According to DFT-PBEsol, polar orthorhombic (Pca21) ZrO2 ((001) film at +3% biaxial strain, uniform polarization reversal with the polar and spacer layers swapping roles) (remark: the same calculation in r2SCAN+rVV10 missed its lab check; real films switch at far lower fields) has an intrinsic E_c from the steepest slope of the path (forward) of 34.2 MV/cm and a backward intrinsic coercive field (maximum-slope estimate from the switching path) of 31.1 MV/cm.

At the DFT-r2SCAN level, ZrO₂:(Y,F) in the polar Pca2₁ phase, 6.25% cation-site Y and 3.12% anion-site F (stress-free, one quasi-random Zr30Y2O62F2 cell, uniform polarization reversal with the polar and spacer layers swapping roles) (remark: the same calculation in r2SCAN+rVV10 missed its lab check; real films switch at far lower fields) shows an intrinsic E_c from the steepest slope of the path (forward) of 9.8 MV/cm and a backward intrinsic coercive field (maximum-slope estimate from the switching path) of 5.9 MV/cm.

According to DFT (LDA), polar orthorhombic (Pca21) HfO2 with Yb on 12.5% of the cation sites and compensating vacancies on 3.12% of the O sites (stress-free, one quasi-random Hf28Yb4O62 cell, uniform polarization reversal through the tetragonal structure) (remark: the same calculation in r2SCAN+rVV10 missed its lab check; real films switch at far lower fields) has an intrinsic E_c from the steepest slope of the path (forward) of 7.9 MV/cm and a backward intrinsic coercive field (maximum-slope estimate from the switching path) of 5.9 MV/cm.

At the DFT-PBEsol level, Ca-doped polar orthorhombic HfO₂ (Pca2₁) with Ca on 3.12% of cation sites and charge-compensating vacancies on 1.56% of O sites ((111) film at 0% biaxial strain, one quasi-random Hf31CaO63 cell, uniform polarization reversal with oxygen crossing the cation planes, through Pbcm) (remark: the same calculation in r2SCAN+rVV10 missed its lab check; real films switch at far lower fields) shows an intrinsic E_c from the steepest slope of the path (forward) of 19.8 MV/cm and a backward intrinsic coercive field (maximum-slope estimate from the switching path) of 18.6 MV/cm.

According to DFT-r2SCAN, wurtzite Zn0.67Mg0.33O with Ti on 2.08% of the cation sites and compensating vacancies on 2.08% of the cation sites (stress-free, one quasi-random Zn30Mg16TiO48 cell, uniform polarization reversal through the layered hexagonal structure) (remark: the same calculation in r2SCAN+rVV10 missed its lab check; real films switch at far lower fields) has an intrinsic E_c from the steepest slope of the path (forward) of 10.2 MV/cm and a backward intrinsic coercive field (maximum-slope estimate from the switching path) of 6.2 MV/cm.

At the r²SCAN+rVV10 level, magnesium- and hafnium-codoped wurtzite AlN, with 4.17% and 4.17% of cation sites occupied, respectively (stress-free, one quasi-random Al44Mg2Hf2N48 cell, uniform polarization reversal through the layered hexagonal structure) (remark: this method missed its lab check; real films switch at far lower fields) shows an intrinsic E_c from the steepest slope of the path (forward) of 26.4 MV/cm and a backward intrinsic coercive field (maximum-slope estimate from the switching path) of 26.1 MV/cm.

At the DFT (LDA) level, Gd-doped polar orthorhombic ZrO₂ (Pca2₁) with Gd on 6.25% of cation sites and charge-compensating vacancies on 1.56% of O sites ((111) film at 0% biaxial strain, one quasi-random Zr30Gd2O63 cell, uniform polarization reversal through the tetragonal structure) (remark: the same calculation in r2SCAN+rVV10 missed its lab check; real films switch at far lower fields) shows an intrinsic E_c from the steepest slope of the path (forward) of 9.5 MV/cm and a backward intrinsic coercive field (maximum-slope estimate from the switching path) of 7.5 MV/cm.

According to DFT-r2SCAN, polar orthorhombic (Pca21) ZrO2 with Y on 6.25% of the cation sites and compensating vacancies on 1.56% of the O sites ((111) film at 0% biaxial strain, one quasi-random Zr30Y2O63 cell, uniform polarization reversal with oxygen crossing the cation planes, through Pbcm) (remark: the same calculation in r2SCAN+rVV10 missed its lab check; real films switch at far lower fields) has an intrinsic E_c from the steepest slope of the path (forward) of 16.3 MV/cm and a backward intrinsic coercive field (maximum-slope estimate from the switching path) of 15.3 MV/cm.

According to DFT (LDA), Y-substituted wurtzite Al₀.₇₅Sc₀.₂₅N (16.7% cation-site substitution) ((0001) film at -2% biaxial strain, one quasi-random Al28Sc12Y8N48 cell, uniform polarization reversal through the layered hexagonal structure) (remark: the same calculation in r2SCAN+rVV10 missed its lab check; real films switch at far lower fields) has an intrinsic E_c from the steepest slope of the path (forward) of 33.6 MV/cm and a backward intrinsic coercive field (maximum-slope estimate from the switching path) of 33.8 MV/cm.

At the DFT-r2SCAN level, ZrO₂:Sn (Pca2₁, Sn on 25% of cation sites) (stress-free, one quasi-random Zr24Sn8O64 cell, uniform polarization reversal through the tetragonal structure) (remark: the same calculation in r2SCAN+rVV10 missed its lab check; real films switch at far lower fields) shows an intrinsic E_c from the steepest slope of the path (forward) of 20.2 MV/cm and a backward intrinsic coercive field (maximum-slope estimate from the switching path) of 11.5 MV/cm.

According to DFT-r2SCAN, polar orthorhombic (Pca21) HfO2 with Si on 6.25% of the cation sites ((111) film at +1% biaxial strain, one quasi-random Hf30Si2O64 cell, uniform polarization reversal with the polar and spacer layers swapping roles) (remark: the same calculation in r2SCAN+rVV10 missed its lab check; real films switch at far lower fields) has an intrinsic E_c from the steepest slope of the path (forward) of 4.3 MV/cm and a backward intrinsic coercive field (maximum-slope estimate from the switching path) of 4.3 MV/cm.

According to r²SCAN+rVV10, Sc-substituted wurtzite AlN (20.8% cation-site substitution) (stress-free, one quasi-random Al38Sc10N48 cell, uniform polarization reversal through the layered hexagonal structure) (remark: this method missed its lab check; real films switch at far lower fields) has an intrinsic E_c from the steepest slope of the path (forward) of 20.1 MV/cm and a backward intrinsic coercive field (maximum-slope estimate from the switching path) of 20.0 MV/cm.